Crystal; Symmetry; Case; Theory; Remark; Result; measured
B1 Ga1 P2; P-4m2, #115; -; PET-MAD-S 1.6 (machine-learned potential); -; "shear modulus (VRH average) 85.08 GPa; Young's modulus E in the Hill approximation 205.6 GPa; elastic stiffness constant C11 234.5 GPa; elastic stiffness constant C12 36.36 GPa; elastic stiffness constant C13 71.58 GPa; elastic stiffness constant C33 232.3 GPa"; -
S2 Se1 Sn2 Te1; -; two-dimensional (2D) nanosheet; GGA-PBEsol; -; "cell length a 3.747 Å; b 6.583 Å; average nearest-neighbor distance 2.653 Å; thickness between the outermost atoms 3.448 Å"; -
Ge4 S1 Se3; Pm, #6; -; GLLB-SC; -; CBM effective mass 0.26 m0; -
InAlB2N4; P3m1; -; SevenNet-0 (machine-learned potential); -; formation energy -0.42 eV/atom; -
Co3 Fe2 Ni3; P-4m2, #115; -; GGA-PBE; -; "D(E) averaged from about 0.2 eV below to about 0.2 eV above E_F 0.779 states/eV per atom; spin polarisation in the vicinity of the Fermi level -60.89 %; maximum local spin moment 2.789 μ_B"; -
TiVMoN3; P3m1; at 2 GPa; PET-OMat-S (machine-learned potential); -; mean atomic volume 9.4 A^3/atom; -
hcp Rb; -; -; GGA-PBE; -; "density 1.556 g/cm³; average nearest-neighbor distance 5.015 Å; cell length a 5.015 Å; lattice constant c 8.373 Å; mean distance between the rubidium site and the 12 closest atoms 5.053 Å"; Rb (bc cubic, Im-3m): density = 1.53 g/cm³ (293 K)
As1 Hf1 I1; P3m1, #156; -; WC; -; CBM effective mass 0.46 m0; -
L10 NiFe; P4/mmm, #123; -; GGA-PBEsol; -; "D(E) averaged from about 0.2 eV below to about 0.2 eV above E_F 0.636 states/eV per atom; ⟨v_F⟩ 4.566 10⁵ m/s; spin polarisation in the vicinity of the Fermi level -31.94 %; maximum local spin moment 2.535 μ_B"; Fe0.5Ni0.5 (alloy, Fm-3m): ordered moment = 2.6 μB (for Fe, neutron diffraction and magnetometry)
Se1 V1; Cmcm, #63; -; GGA-PBEsol; -; "cell length a 3.785 Å; b 5.972 Å; lattice constant c 5.942 Å; density 6.424 g/cm³; average nearest-neighbor distance 2.556 Å"; -
Ag1 La1 O6 Pb1 Te1; F-43m, #216; -; r²SCAN; -; mean atomic volume 14.3 A^3/atom; -
La1 Mg2; Cmcm, #63; -; r²SCAN; -; D(E) averaged from about 0.4 eV below to about 0.4 eV above E_F 0.674 states/eV per atom; -
PbSn4Se5; I4/mmm; +1.6% biaxial strain in the (001) plane; optB88-vdW; doubtful: so small a gap may close between the k-points; calculated band-gap energy 0.04 eV; -
Co3 Fe4 Ni1; P4/mmm, #123; -; GGA-PBEsol; -; net magnetic moment μ 2.13 μ_B/atom; -
Y2Ni2BiSb; R3m; -; GGA-PBEsol; doubtful: the gap is so narrow that the bands may be inverted; CBM effective mass 0.73 m0; -
N2 Si1 Zn1; R3m, #160; [11-20] axis strained uniaxially by -2.25%; PET-OMAD-S (machine-learned potential); -; lowest Γ-point phonon frequency excluding acoustic modes (imaginary reported as negative) 146.2 cm-1; -